Formula & Space group & Method & Result \\
\hline
AuCuF$_4$ & I4/mcm, no. 140 & DFT-r2SCAN & abs. cross section per particle volume (small sphere in water, 400–700 nm) 8.9 μm²/μm³; abs. cross section per particle volume (small sphere in water, 700–1350 nm) 16 μm²/μm³ \\
Rb3AcTa2O8 & P-3m1 & DFT-r2SCAN & cell volume per atom 20.7 A^3/atom \\
AgCu$_3$ & P4/nmm, no. 129 & DFT-r2SCAN & absorptive part of the interband relative permittivity at 3 eV 5.3; absorptive part of the interband relative permittivity at 5 eV 5.4 \\
Mn3Fe2V(PO4)6 & P1 & r2SCAN+U shifted to the HSE06 gap & refractive index at 589 nm for light polarized at 7° to b 2.02; n(589 nm) at 7° from the a axis 2.07; n(589 nm) nearly ⊥ ab 2.16 \\
Heusler InNi$_2$Sc & - & DFT-r2SCAN & nearest-neighbour Ni–In distance 2.69 Å; nearest-neighbour Sc–Ni distance 2.69 Å \\
PbAl2Se2S2 & Cccm & r2SCAN+rVV10 shifted to the HSE06 gap & long-wavelength limit of the optical refractive index n$_∞$ 2.58; ε$_{inf}$ 6.66; index of refraction n for 589 nm light 2.78; long-wavelength birefringence 0.118; birefringence (λ = 589 nm) 0.193; Abbe no. 10 \\
LaNiSn2 & Cmcm & DFT-r2SCAN & abs. cross section per particle volume (small sphere in water, 400–700 nm) 15 μm²/μm³; abs. cross section per particle volume (small sphere in water, 700–1350 nm) 6.5 μm²/μm³ \\
LaRuAsO & P4/nmm & DFT-r2SCAN & ω$_p$ 2.54 eV; rms Fermi velocity ⟨v_F²⟩^(1/2) 4.54 ×10⁵ m/s; figure of merit ρ$_{0λ}$ 37.1 ×10⁻¹⁶ Ω m²; smallest principal plasma frequency 0.27 eV; Drude plasma energy (maximum over directions) 3.10 eV; best-axis ρλ 24.8 ×10⁻¹⁶ Ω m² \\
CsAgF5 & Immm & DFT-r2SCAN & conduction-band effective mass 0.15 m_e \\
PtNi$_4$La$_2$Sb$_3$ & P$\bar{4}$m2, no. 115 & DFT-r2SCAN & nearest-neighbour Ni–Sb distance 2.50 Å; nearest-neighbour Ni–Pt distance 2.53 Å; nearest-neighbour La–Pt distance 3.34 Å \\
AgPd$_3$Zr$_6$Hf$_2$ & P4/mmm, no. 123 & DFT-r2SCAN & absorptive part of the interband relative permittivity at 3 eV 15; absorptive part of the interband relative permittivity at 5 eV 11 \\
Y3Au2Al7 & R-3m & DFT-r2SCAN & L* (CIELAB colour) 81; CIELAB a* -1; b* value 2; C* 2 \\
Al$_2$PtBa & R$\bar{3}$m, no. 166 & DFT-r2SCAN & N(E$_F$) including spin-orbit coupling 0.54 per eV per atom \\
Nb2Pd9Bi & P4/mmm & DFT-r2SCAN & free-carrier plasma energy without interband screening 2.70 eV; lowest unscreened intraband plasma energy over electric-field directions 1.99 eV; lowest bulk plasmon energy 20.18 eV; solar-weighted absorptance of an optically thick sample 38 %; luminous transmittance of a 10 nm thick film 14 %; width of the energy range where the principal components of Re ε differ in sign 0.00 eV \\
Ba$_2$CuP$_2$O$_8$ & C2/m, no. 12 & DFT-r2SCAN & pressure derivative of the band gap 12.8 meV/GPa; calculated hydrostatic deformation potential of the gap (dE_g/dlnV) -0.84 eV; calculated a$_V$ (lowest direct gap) -0.90 eV; d ln M/d ln V 0.05; bulk modulus of elasticity 65.7 GPa \\
W$_6$TaTi$_2$ & C2/m, no. 12 & DFT-r2SCAN & calculated bandgap energy 0.00 eV \\